{"formula": "amorphous HfO2 with 6.7 OH per nm²", "case": "reaction O-H* + Hf(NEtMe)4 → O-Hf(NEtMe)3* + HNEtMe (Hf(NEtMe)4 = tetrakis(ethylmethylamido)hafnium) at a full inhibitor layer of (dimethylamino)trimethylsilane (bound by SiMe3(NMe2) + H* → SiC3H9* + C2H7N; 2.5 per nm²), less one molecule per cell,, 1.19 nm² cell, gas at 10 Pa", "xc": "transition-state theory on HSE06-D3(BJ)//r²SCAN+rVV10", "remark": "not checked against measurements; crowded by its periodic images; from a constrained structure, not a true saddle; one patch of a glass that a learned potential made; the top may be a constrained point on the way into the layer; with estimated vibrations", "log10 k_fwd (k_fwd in s⁻¹, adsorbed reactant) at 250 °C": 1.7}